DFT results

DFT-r2SCAN run on Cu3Zn2Ge [R-3m] finished: ρ0λ along c = 11.40 10⁻¹⁶ Ω m²
DFT-r2SCAN run on InRu3Zr2 [P4/mmm], at the lattice parameters of Ta2Ru3In finished: ρ0λ along c = 13.84 10⁻¹⁶ Ω m²
DFT-r2SCAN run on Ta4ON [I-4m2], on the lattice of Ta4CN finished: ρ0λ along c = 13.55 10⁻¹⁶ Ω m²
DFT-r2SCAN run on Ni2LaGe2 [I4/mmm] finished: ρ0λ along c = 9.721 10⁻¹⁶ Ω m²
DFT-r2SCAN run on PtCa2SrBa [P4/mmm] finished: ρ0λ along c = 31.45 10⁻¹⁶ Ω m²
DFT-r2SCAN run on HfPdZn2 [P4/mmm] finished: ρ0λ along c = 20.51 10⁻¹⁶ Ω m²
DFT-PBEsol run on Ti5Sc [P-62m], at the lattice parameters of ScHf5 finished: ρ0λ along c = 20.02 10⁻¹⁶ Ω m²
DFT-r2SCAN run on Pt2YMg [P4/mmm] finished: ρ0λ along c = 28.34 10⁻¹⁶ Ω m²